Computed values

* elementary step Ru(dmpd)2* → Ru(CH₃C(CH)CHC(CH₂)CH₃)(dmpd)* + H* on CO-precovered Ru(0001) (7.5 CO/nm²), 1.59 nm² cell, dmpd: 2,4-dimethylpentadienyl: harmonic transition-state theory on optB88-vdW//rev-vdW-DF2 (remark: the same calculation in rev-vdW-DF2 missed its lab check on clean surfaces' barriers; may be too fast, as any rise to the separated fragments isn't counted) log10 of the forward rate constant in s⁻¹ (200 °C) 4.6, log10 of the forward rate constant in s⁻¹ (300 °C) 6.0, log10 of the forward rate constant in s⁻¹ (400 °C) 7.0
* SiH₃CH₃* → SiH₂CH₃* + H* on F-precovered, Si-terminated tetragonal WSi₂(112) (16.9 F/nm²), surface cell area 1.24 nm²: harmonic transition-state theory on optB88-vdW//rev-vdW-DF2 (remark: the same calculation in rev-vdW-DF2 missed its lab check on clean surfaces' barriers; the surface itself rearranges; the layer rearranges into a lower form than its reference; the layer has a lower arrangement that the search missed; counts from the reactant's rearranged layer; the top may be too high, as its layer is in a higher form than the reactant's; may include a further rebuilding of the surface) log10 of the forward rate constant in s⁻¹ (200 °C) -8.1, log10 of the forward rate constant in s⁻¹ (300 °C) -4.7, log10 of the forward rate constant in s⁻¹ (400 °C) -2.4
* H-elimination step cyclo[CCCH₂CH₂CCHCH₂CH]* → cyclo[CCCH₂CH₂CCCH₂CH]* + H* on an Ir(100) slab: harmonic transition-state theory on optB88-vdW//rev-vdW-DF2 (remark: the same calculation in rev-vdW-DF2 missed its lab check on barriers) log10 of the forward rate constant in s⁻¹ (200 °C) 11.3, log10 of the forward rate constant in s⁻¹ (300 °C) 11.6, log10 of the forward rate constant in s⁻¹ (400 °C) 11.9, log10 of the backward rate constant in s⁻¹ (300 °C, per site at unit coverages) 6.3
* MoOCl₄* + SiI₃* → MoOCl₃* + SiClI₃* on the Mo/Si-terminated tetragonal MoSi₂(110) surface: harmonic transition-state theory on rev-vdW-DF2 (remark: this method missed its lab check on barriers; close to its periodic image, so may depend on the cell's size) log10 of the forward rate constant in s⁻¹ (200 °C, per site at unit coverages) 1.2, log10 of the forward rate constant in s⁻¹ (300 °C, per site at unit coverages) 3.0, log10 of the forward rate constant in s⁻¹ (400 °C, per site at unit coverages) 4.3, log10 of the backward rate constant in s⁻¹ (300 °C, per site at unit coverages) 1.2
* reaction MoO2(acac)2* → MoO2(acac)* + acac* on Mo(321) precovered with 16.2 B per nm², 1.67 nm² cell, acac: acetylacetonate: harmonic transition-state theory on r²SCAN+rVV10//rev-vdW-DF2 (remark: the same calculation in rev-vdW-DF2 missed its lab check on clean surfaces' barriers; the barrier may be too high, as the path starts above the reactants' lowest state; may be too fast, as any rise to the separated fragments isn't counted) log10 of the forward rate constant in s⁻¹ (200 °C) -7.9, log10 of the forward rate constant in s⁻¹ (300 °C) -4.3, log10 of the forward rate constant in s⁻¹ (400 °C) -1.8, log10 of the reaction probability per collision from the gas (300 °C) 0.0
* the reaction Al(N(CH3)2)(Me-amd)* → Al(N(CH3)2)* + Me-amd* on Al-terminated NiAl(100), Me-amd: N,N'-dimethylacetamidinate: harmonic transition-state theory on r²SCAN+rVV10//rev-vdW-DF2 (remark: the same calculation in rev-vdW-DF2 missed its lab check on barriers) log10 of the forward rate constant in s⁻¹ (200 °C) 6.2, log10 of the forward rate constant in s⁻¹ (300 °C) 7.8, log10 of the forward rate constant in s⁻¹ (400 °C) 8.9, log10 of the backward rate constant in s⁻¹ (300 °C, per site at unit coverages) 6.1
* H-transfer step from adsorbed CH₃CCH to the Rh(100) surface, CH₃CCH* → CH₂CCH* + H*: harmonic transition-state theory on rev-vdW-DF2 (remark: this method missed its lab check on barriers) log10 of the forward rate constant in s⁻¹ (200 °C) 7.8, log10 of the forward rate constant in s⁻¹ (300 °C) 8.6, log10 of the forward rate constant in s⁻¹ (400 °C) 9.1, log10 of the backward rate constant in s⁻¹ (300 °C, per site at unit coverages) 8.1, log10 of the reaction probability per collision from the gas (300 °C) 0.0
* reaction Co(iPr-dad)2* → Co(CH3CH(CH3)NCHCNCH(CH3)CH3)(iPr-dad)* + H* on Co/Si-terminated CoSi(100) precovered with 10.2 H per nm², 1.56 nm² cell, iPr-dad: 1,4-diisopropyl-1,4-diazabutadiene: harmonic transition-state theory on rev-vdW-DF2 (remark: this method missed its lab check on clean surfaces' barriers; may be too fast, as any rise to the separated fragments isn't counted) log10 of the forward rate constant in s⁻¹ (200 °C) -2.6, log10 of the forward rate constant in s⁻¹ (300 °C) 0.0, log10 of the forward rate constant in s⁻¹ (400 °C) 1.9
* reaction AlH(CH3)2* → Al(CH3)2* + H* on Al-terminated θ-CuAl2(001) precovered with 2.2 dmap per nm², 1.83 nm² cell, dmap: 1-dimethylamino-2-propoxide: harmonic transition-state theory on r²SCAN+rVV10//rev-vdW-DF2 (remark: the same calculation in rev-vdW-DF2 missed its lab check on clean surfaces' barriers; the layer rearranges into a higher form than its reference, and a lower one may exist; the surface itself rearranges) log10 of the forward rate constant in s⁻¹ (200 °C) 7.8, log10 of the forward rate constant in s⁻¹ (300 °C) 8.8, log10 of the forward rate constant in s⁻¹ (400 °C) 9.4
* reaction Ru(Me-amd)2(CO)2* → Ru(Me-amd)(CO)2* + Me-amd* on Al-terminated RuAl(100) precovered with 1.9 CH3CH(CH2)CH3 per nm², 1.61 nm² cell, Me-amd: N,N'-dimethylacetamidinate: harmonic transition-state theory on rev-vdW-DF2 (remark: this method missed its lab check on clean surfaces' barriers; the barrier may be far too high, as the path may not begin at the reactant's lowest pose; DFT didn't follow the whole path; may be too fast, as any rise to the separated fragments isn't counted) log10 of the forward rate constant in s⁻¹ (200 °C) 2.3, log10 of the forward rate constant in s⁻¹ (300 °C) 4.1, log10 of the forward rate constant in s⁻¹ (400 °C) 5.3, log10 of the reaction probability per collision from the gas (300 °C, if the layer doesn't block it) 0.0
* reaction Pt(MeCp)(CH3)3* + O* → Pt(cyclo[C(CH2)CHCHCHCH])(CH3)3* + OH* on Pt(111): harmonic transition-state theory on RPBE//rev-vdW-DF2 log10 of the forward rate constant in s⁻¹ (200 °C, per site at unit coverages) 5.4, log10 of the forward rate constant in s⁻¹ (300 °C, per site at unit coverages) 6.6, log10 of the forward rate constant in s⁻¹ (400 °C, per site at unit coverages) 7.5
* reaction ScCp2* + H* → Sc(Cp)* + CpH* on Sc/Si-terminated ScSi(010) (axes c < a < b): harmonic transition-state theory on r²SCAN+rVV10//rev-vdW-DF2 (remark: the same calculation in rev-vdW-DF2 missed its lab check on barriers; the path's real top is probably higher; only an estimate, as no saddle converged) log10 of the forward rate constant in s⁻¹ (200 °C, per site at unit coverages) -14.9, log10 of the forward rate constant in s⁻¹ (300 °C, per site at unit coverages) -9.9, log10 of the forward rate constant in s⁻¹ (400 °C, per site at unit coverages) -6.4, log10 of the backward rate constant in s⁻¹ (300 °C, per site at unit coverages) 6.1
* the reaction Si3H8* → SiH3SiH2* + SiH3* on Si-terminated IrSi(011) (axes b < a < c) precovered with 8.9 Cl per nm², 1.57 nm² cell: harmonic transition-state theory on RPBE//rev-vdW-DF2 (remark: only an estimate, as no saddle converged; the reactant is unbound in this method, so this means little) log10 of the forward rate constant in s⁻¹ (200 °C) -16.0, log10 of the forward rate constant in s⁻¹ (300 °C) -10.8, log10 of the forward rate constant in s⁻¹ (400 °C) -7.1
* CH₃CHCHC* → CH₃CCHC* + H* on the Al-terminated Ni₂Al₃(10-11) surface: harmonic transition-state theory on rev-vdW-DF2 (remark: this method missed its lab check on barriers) log10 of the forward rate constant in s⁻¹ (200 °C) 3.9, log10 of the forward rate constant in s⁻¹ (300 °C) 5.3, log10 of the forward rate constant in s⁻¹ (400 °C) 6.4, log10 of the backward rate constant in s⁻¹ (300 °C, per site at unit coverages) 4.1
* the reaction Mo((CH3)3CN)(N(CH3)2)2* → Mo(N(CH3)2)2* + (CH3)3CN* on Si-terminated Mo5Si3(110): harmonic transition-state theory on RPBE//rev-vdW-DF2 (remark: no saddle was found on the path) log10 of the forward rate constant in s⁻¹ (200 °C) 8.1, log10 of the forward rate constant in s⁻¹ (300 °C) 9.1, log10 of the forward rate constant in s⁻¹ (400 °C) 9.8, log10 of the backward rate constant in s⁻¹ (300 °C, per site at unit coverages) -1.1
* surface reaction CH₃CH(CH₃)NC(CH)NCH(CH₃)CH₃_ads → CH₃CH(CH₃)NC(C)NCH(CH₃)CH₃_ads + H_ads on CoSi₂(110), Co/Si termination: harmonic transition-state theory on r²SCAN+rVV10//rev-vdW-DF2 (remark: the same calculation in rev-vdW-DF2 missed its lab check on barriers) log10 of the forward rate constant in s⁻¹ (200 °C) 9.5, log10 of the forward rate constant in s⁻¹ (300 °C) 10.2, log10 of the forward rate constant in s⁻¹ (400 °C) 10.7, log10 of the backward rate constant in s⁻¹ (300 °C, per site at unit coverages) 9.1
* the reaction Al(dmap)Cl2* → AlCl2* + dmap* on Al/Cu-terminated η2-CuAl(001) (axes b < c < a), dmap: 1-dimethylamino-2-propoxide: harmonic transition-state theory on RPBE//rev-vdW-DF2 (remark: the surface itself rearranges; DFT didn't follow the whole path) log10 of the forward rate constant in s⁻¹ (200 °C) 3.8, log10 of the forward rate constant in s⁻¹ (300 °C) 5.5, log10 of the forward rate constant in s⁻¹ (400 °C) 6.6, log10 of the backward rate constant in s⁻¹ (300 °C, per site at unit coverages) 7.9, log10 of the reaction probability per collision from the gas (300 °C) -10.0
* reaction Ti(N(CH3)2)2Cl2* → Ti(CH3NCH2)(N(CH3)2)Cl2* + H* on Al-terminated Al3Ti(110) precovered with 17.1 Al per nm², surface cell area 1.4 nm²: harmonic transition-state theory on RPBE//rev-vdW-DF2 (remark: may be too fast, as any rise to the separated fragments isn't counted; the reactant is unbound in this method, so this means little) log10 of the forward rate constant in s⁻¹ (200 °C) 3.0, log10 of the forward rate constant in s⁻¹ (300 °C) 4.7, log10 of the forward rate constant in s⁻¹ (400 °C) 5.9